We ran PBEsol on Be2HgSeTe3Zn (Pmm2, No. 25) and found that its G_VRH is 27.07 GPa, its isotropic Young's modulus in the Voigt–Reuss–Hill (VRH) scheme is 69.86 GPa, its ν_VRH is 0.290, its polycrystalline longitudinal elastic wave velocity vl is 3.846 km/s and its speed of sound (shear waves, polycrystal) is 2.090 km/s.
When AlC2TiW2 (P63/mmc, No. 194) (+1.5% biaxial strain parallel to (0001)) is calculated with SCAN+rVV10, the D(E) averaged from about 0.4 eV below to about 0.4 eV above EF is 0.418 states/eV per atom.
When CH7Ga3O (P-1) is calculated with MS-B86bl (remark: doubtful: it includes the strain energy of another functional's geometry), the ΔHf is 0.15 eV atom⁻¹.
When Co4Ni2Pd5Pt (P1, No. 1) (P1 site ordering, fraction of unlike pairs = 35%) is calculated with HISS (remark: doubtful: the cells may be in different spin or electronic states, so their differences needn't come from the stated change), the magnetic moment per atom is 1.05 μB per atom.
We ran HSE06 on YNi2Sb (P63/mmc) and found that its calculated energy gap is 0.00 eV.
We ran HSE06 on Al9Cu4Ni2 (P-3m1, No. 164) and found that its D(E) averaged from about 0.4 eV below to about 0.4 eV above EF is 0.182 states/eV per atom.
We ran vdW-DF-cx on a 2D sheet of ordered Sn0.5Ge0.5O2 and found that its IP is 8.58 eV.
When BaFeLaO6Ta (I-4, No. 82) (-0.8% uniaxial deformation along [100]) is calculated with PET-OMat-S (machine-learned potential), the volume per atom is 13.7 A^3/atom.
When B2Co5 (C2/c, No. 15) is calculated with SevenNet-l3i5 (machine-learned potential), the G_VRH is 80.60 GPa, the isotropic Young's modulus in the Voigt–Reuss–Hill (VRH) scheme is 217.7 GPa, the ν_VRH is 0.350, the polycrystalline longitudinal elastic wave velocity vl is 6.560 km/s, the speed of sound (shear waves, polycrystal) is 3.147 km/s and the θD^el is 502.4 K.
We ran OFR2 on Ag2Ba2S2Se (C2/m, No. 12) and found that its hole effective mass (harmonic mean over directions) is 0.789 m₀.
When ZrSiSe4 (I41/amd) is calculated with PBEsol, the hole effective mass (harmonic mean over directions) is 0.842 m₀.
When Al5GaInP7 (R3m, No. 160) is calculated with DD-r2SCANH, the calculated min. direct gap is 2.605 eV.
We ran r2SCAN on Al5Pt3Ti (Imm2, No. 44) (+1% uniaxial deformation along [100]) and found that its volume per atom is 17.5 A^3/atom.
When GeIn2N4Zn (I-42m, No. 121) is calculated with LDA, the G_VRH is 68.80 GPa, the isotropic Young's modulus in the Voigt–Reuss–Hill (VRH) scheme is 180.3 GPa, the C11 is 212.7 GPa, the C12 is 128.7 GPa and the C13 is 133.8 GPa.
We ran HSE06 on CCoLa2Mg (P4/mmm, No. 123) (under an applied pressure of 4 GPa) and found that its calculated energy gap is 0.00 eV.
When PtV (Pm-3m, No. 221) is calculated with GAM, the magnetic moment per atom is 1.37 μB per atom.